DFT results

With DFT-r2SCAN, we obtain for the (110) surface of Si4Se3S (Pmn21) (remark: perhaps lowered by a distortion) a surface energy of 0.08 J/m². Calculations on the (310) surface of Zr2N (P42/mnm) with DFT-PBEsol yield a surface energy of 2.31 J/m². Calculations on a (103)-oriented surface of tetragonal Ru4TaSc3 (I4/mmm) with DFT-r2SCAN yield a surface energy of 2.46 J/m². With r²SCAN+rVV10, we obtain for the (001) surface of CuCrP2Te6 (C2) a surface energy of 0.13 J/m².